Ti₂ZrHfO₈ [Pmmm, No. 47] was studied in PBE, where its average bond length from Zr to its 6 closest atoms equals 2.078 Å.